First-principles data

CHC on CsCl-type RuSi(110) terminated by both Ru and Si
functional: optB88-vdW//rev-vdW-DF2
remark: the same calculation in rev-vdW-DF2 missed its lab check
formation energy (reference species: CH4(g), H2(g)): 3.30 eV

CH3N adsorbed on Mo(111)
functional: RPBE//rev-vdW-DF2
remark: the same calculation in rev-vdW-DF2 missed its lab check
formation energy relative to CH4(g), NH3(g) and H2(g): 0.89 eV

Ru(CH3NC(CH3)NCH2)(Me-amd)(CO)2 adsorbed on Ru(10-11), Me-amd: N,N'-dimethylacetamidinate
functional: RPBE//rev-vdW-DF2
remark: the same calculation in rev-vdW-DF2 missed its lab check
formation energy referenced to solid Ru and gas-phase CH4, NH3, H2O and H2: 14.23 eV

Ti(CH3)I3 adsorbed on Al-terminated Al3Ti(110)
functional: RPBE//rev-vdW-DF2
remark: the same calculation in rev-vdW-DF2 missed its lab check
E_form using solid Ti and CH4, HI and H2 gases as references: -3.49 eV

O_i in a-In-Ga-Zn-O (In:Ga:Zn = 5:1:3), at a site where it rests at charge 0 as a peroxide ion, with O bonded to Zn at 2.02 Å, Zn at 2.10 Å, In at 2.23 Å, and O bonded to Zn at 2.00 Å, In at 2.31 Å, Fermi level at the conduction band minimum, against ½O2
functional: DD-PBE0
remark: a learned potential made the glass; not checked against measurements, and a related check on crystals missed; a single hole may be bound too weakly; one site in one model
formation energy in charge state -1: -0.32 eV

Rh(CH3C(O)CHC(CH2)O)(acac)2 adsorbed on Rh(111) precovered with 23.5 B per nm², 1.57 nm² cell, acac: acetylacetonate
functional: RPBE//rev-vdW-DF2
remark: the same calculation in rev-vdW-DF2 missed its lab check on clean surfaces; the surface itself rearranges; the layer rearranges into a higher form than its reference, and a lower one may exist; the layer has a lower arrangement that the search missed; the search may have missed a lower arrangement of the layer
E_form using solid Rh and CH4, H2O and H2 gases as references: 19.12 eV
change in adsorption energy relative to the clean surface (positive = weaker binding): -2.69 eV

O_i in low-density a-InGaZnO4 (ρ = 5.53 g/cm³), site that forms a peroxide in charge state 0, with one O bonded to Zn at 1.96 Å and In at 2.13 Å and the other to In at 2.18, 2.24 and 2.33 Å, EF at the CBM, relative to ½O2
functional: DD-PBE0
remark: a learned potential made the glass; not checked against measurements, and a related check on crystals missed; a single hole may be bound too weakly; one site in one model; includes a lasting rearrangement of the glass
formation energy in charge state -1: 0.17 eV

CHCHCHCHC on the Si-terminated PtSi(011) surface (axes b < a < c)
functional: r²SCAN+rVV10//rev-vdW-DF2
remark: the same calculation in rev-vdW-DF2 missed its lab check; the surface itself rearranges
formation energy (reference species: CH4(g), H2(g)): 6.47 eV

substitutional chlorine impurity (Cl_O) in an amorphous oxide of In and Zn in the atomic ratio 1:2, O site with nearest neighbors before doping at 1.92, 1.99, 2.08 Å (Zn) and 2.10 Å (In), EC − EF = 0, energies referred to ½Cl2 and ½O2
functional: DD-PBE0
remark: a learned potential made the glass; not checked against measurements; one site in one model; the ion has left its site, so it's more like an interstitial near a neutral vacancy
formation energy in charge state -1: 4.05 eV

SiHI2 on tetragonal MoSi2(112) with Si termination
functional: rev-vdW-DF2
remark: this method missed its lab check; some starts fell apart, so it may be short-lived
formation energy relative to HI(g), SiH4(g) and H2(g): -2.67 eV

CH2CNHCH2 adsorbed on Co(0001)
functional: rev-vdW-DF2
remark: this method missed its lab check
formation energy relative to CH4(g), NH3(g) and H2(g): 3.17 eV

CH3CH(C)NCHCNCCH2 adsorbed on Ni(111)
functional: optB88-vdW//rev-vdW-DF2
remark: the same calculation in rev-vdW-DF2 missed its lab check
formation energy relative to CH4(g), NH3(g) and H2(g): 8.96 eV

F on O's site in amorphous In-Ga oxide (In:Ga = 1:2), at an O site originally bonded to Ga at 1.84 Å, In at 2.11 Å, In at 2.19 Å, Fermi level at the conduction band minimum, against ½F2 and ½O2
functional: HISS
remark: a learned potential made the glass; not checked against measurements; one site in one model
formation energy in charge state +1: 0.03 eV
formation energy in charge state -1: -0.11 eV

Al(CH3CH(CH2)CH3) adsorbed on Al-terminated θ-CuAl2(001)
functional: optB88-vdW//rev-vdW-DF2
remark: the same calculation in rev-vdW-DF2 missed its lab check
formation energy referenced to solid Al and gas-phase CH4 and H2: 2.09 eV

O_i in a-In-Ga-Zn-O (In:Ga:Zn = 5:1:6), at a site where it rests at charge 0 as a peroxide ion, with O bonded to Zn at 2.00 Å, In at 2.18 Å, and O bonded to Zn at 2.05 Å, In at 2.20 Å, In at 2.34 Å, Fermi level at the conduction band minimum, against ½O2
functional: HSE06 (relaxed in HSE06)
remark: a learned potential made the glass; not checked against measurements, and a related check on crystals missed; one site in one model
formation energy in charge state 0: 1.08 eV

self-trapped holes (a peroxide at charge +2) in amorphous In2O3, on atoms within a few Å of an O site at the top of the valence band, originally bonded to In at 2.05 Å, In at 2.07 Å, In at 2.08 Å, Fermi level at the conduction band minimum, against the perfect film
functional: hybrid DFT (HSE06)
remark: a learned potential made the glass; not checked against measurements, and a related check on crystals missed; one site in one model; includes a lasting rearrangement of the glass
formation energy in charge state +2: 2.18 eV

CH2NH2 adsorbed on Si-terminated CoSi2(111)
functional: rev-vdW-DF2
remark: this method missed its lab check
formation energy relative to CH4(g), NH3(g) and H2(g): 0.79 eV

interstitial O in amorphous In-Ga oxide (In:Ga = 1:5), mean over sites, Fermi level at the conduction band minimum, against ½O2
functional: HSE06 (relaxed in HSE06)
remark: a learned potential made the glass; not checked against measurements, and a related check on crystals missed
formation energy in charge state 0: 1.05 eV
formation energy in charge state -1: 0.06 eV
formation energy in charge state -2: -1.71 eV

CH3CH2C(O)CHCCHCH adsorbed on Ir(211)
functional: r²SCAN+rVV10//rev-vdW-DF2
remark: the same calculation in rev-vdW-DF2 missed its lab check
formation energy relative to CH4(g), H2O(g) and H2(g): 5.59 eV

Ta(CH3C(CH2)CH3)Cl4 on the Al termination of Al3Ta(110)
functional: RPBE//rev-vdW-DF2
remark: the same calculation in rev-vdW-DF2 missed its lab check; some starts fell apart, so it may be short-lived
E_form using solid Ta and CH4, HCl and H2 gases as references: 0.29 eV

CH3CCH2 adsorbed on Ni-terminated δ-Ni2Si(100) (axes b < a < c)
functional: rev-vdW-DF2
remark: this method missed its lab check
formation energy (reference species: CH4(g), H2(g)): 2.32 eV

N(CH3)2 adsorbed on Al-terminated γ-TiAl(110)
functional: r²SCAN+rVV10//rev-vdW-DF2
remark: the same calculation in rev-vdW-DF2 missed its lab check; the slab's lower magnetic state isn't used
formation energy relative to CH4(g), NH3(g) and H2(g): 1.16 eV

interstitial N2 in a-InGaZnO with In:Ga:Zn = 3:1:1, adjacent to a void, where the charge 0 state is an N2 molecule with no metal bound to either N, Fermi energy at the conduction band edge, relative to gaseous N2
functional: hybrid DFT (HSE06)
remark: a learned potential made the glass; not checked against measurements; without dispersion; one site in one model
formation energy in charge state 0: 0.89 eV

substitutional chlorine impurity (Cl_O) in an amorphous oxide of In and Zn in the atomic ratio 1:5, site: O, original coordination: 2 Zn (2.00, 2.11 Å) + 2 In (2.15, 2.21 Å), Fermi level: CBM, reference states: ½Cl2 and ½O2
functional: DFT (r2SCAN)
remark: a learned potential made the glass; not checked against measurements; one site in one model
formation energy in charge state +1: 0.77 eV

O vacancy in the vicinity of the a-InGaZn4O7/a-HfO2 interface, mixed Ga/In/Zn coordination (1/1/2), 6.6 Å inside a-InGaZn4O7 from interface 2, EF at the top of the a-InGaZn4O7 valence band, μ set by molecular O2
functional: DFT (r2SCAN)
remark: one site in one model; a lower structure may be missing; not checked against measurements
defect formation energy in charge state +2: 0.84 eV

adsorbate cyclo[C(CHCH2)CHCHCHCH] on a CoAl(110) slab with Al and Co both in the terminating layer
functional: r²SCAN+rVV10//rev-vdW-DF2
remark: the same calculation in rev-vdW-DF2 missed its lab check; the slab's lower magnetic state isn't used
formation energy (reference species: CH4(g), H2(g)): 6.68 eV

O interstitial in amorphous In-Ga-O (In:Ga = 3:1), EF = E_CBM, μ_O = ½E(O2), peroxide site, bond lengths at q = 0: O(1)–Ga 1.96 Å, O(1)–In 2.20 Å, O(2)–Ga 1.88 Å, O(2)–In 2.56 Å
functional: HSE06 (relaxed in HSE06)
remark: a learned potential made the glass; not checked against measurements, and a related check on crystals missed; one site in one model
formation energy in charge state 0: 0.89 eV
formation energy in charge state -1: 0.59 eV
formation energy in charge state -2: -0.51 eV

SiI on the Si-terminated IrSi(011) surface (axes b < a < c)
functional: optB88-vdW//rev-vdW-DF2
remark: the same calculation in rev-vdW-DF2 missed its lab check; an adsorbate has partly split; some starts fell apart, so it may be short-lived
formation energy relative to SiH4(g), HI(g) and H2(g): -1.93 eV

substitutional nitrogen impurity (N_O) in an amorphous oxide of Ga and Zn in the atomic ratio 1:5, O site, original bond lengths 1.81 Å (Ga), 1.86 Å (Zn), 1.92 Å (Zn), Fermi energy at the CBM, relative to ½N2 and ½O2
functional: DD-PBE0
remark: a learned potential made the glass; not checked against measurements, and a related check on crystals missed; one site in one model
formation energy in charge state -1: 3.55 eV

cyclo[CH(SiCl)CHCHCHCH] adsorbed on Si-terminated C54-TiSi2(111)
functional: optB88-vdW//rev-vdW-DF2
remark: the same calculation in rev-vdW-DF2 missed its lab check; some starts fell apart, so it may be short-lived
reaction energy of formation from gaseous HCl, SiH4, CH4 and H2: 4.31 eV

CH* on Al/Sc-terminated Al3Sc(111) precovered with 13.8 N*/nm², surface cell area 1.16 nm²
functional: r²SCAN+rVV10//rev-vdW-DF2
remark: the same calculation in rev-vdW-DF2 missed its lab check on clean surfaces; the surface itself rearranges; the layer rearranges into a higher form than its reference, and a lower one may exist; an adsorbed state may be short-lived; the layer has a lower arrangement that the search missed; the layer is metastable
formation energy (reference species: CH4(g), H2(g)): 1.01 eV
change in adsorption energy relative to the clean surface (positive = weaker binding): -0.31 eV

CH2C(CH)NH2 adsorbed on Mo/N-terminated β-Mo2N(001)
functional: r²SCAN+rVV10//rev-vdW-DF2
remark: the same calculation in rev-vdW-DF2 missed its lab check; the program warned about an electronic state
formation energy relative to CH4(g), NH3(g) and H2(g): 1.64 eV